Crystal	Case	Theory	Remark	IIR per cell (E ⊥ surface) [km/mol]
α-cristobalite SiO2(101) at a coverage of 4.9 NH2 nm⁻²	band of the skeletal bend at N bonded to two C and Hf (mixed with the skeletal bend at Hf bonded to five N; the higher in wavenumber of 2 such; 2 modes per cell) at the reacting site after the step N-H* + Hf(NEtMe)4 → N-Hf(NEtMe)3* + HNEtMe, 1.6 nm² surface cell	GGA-PBEsol	not checked against measurements; one of several forms of this termination; the product may have lower forms	15
otherwise H-terminated Si(110)	band of the bend of SiH bonded to three Si (4 modes per cell) at the reacting site before the step Si2H6(g) → SiH3* + SiH3* (at two bonded surface atoms (bare Ge and bare Ge)), 1.3 nm² surface cell	GGA-PBEsol	not checked against measurements	1.5
β-Si3N4(0001) with 6.0 NH2 and 6.0 NH per nm²	band of the antisymmetric C-H stretch of CH3 bonded to C (2 modes per cell) at the reacting site after the step N-H* + Si(nPr)Cl3 → N-Si(nPr)Cl2* + HCl, 1.5 nm² cell	GGA-PBEsol	not checked against measurements; the product may have lower forms	16